{"formula": "BaMg₂Si₂", "sg": "I4/mmm", "case": "(101)-oriented surface, Ba-terminated, with Mg beneath", "xc": "r2SCAN", "WF [eV]": 2.15}
{"formula": "L21 ScPd₂Ga", "case": "(110)-oriented surface, ScPd₂Ga-terminated, with ScPd₂Ga beneath", "xc": "r2SCAN", "WF [eV]": 4.03}